MnCu2Al3 (P4/mmm) | r2SCAN+SOC | spin magnetisation: 0.43 T